Simulation summary

Calculations on hcp ruthenium (biaxial ε$_∥$ = -2.4%, (11-20) plane) with WC (remark: without LO-TO splitting) yield a highest-frequency Γ mode without LO–TO splitting of 309 1/cm.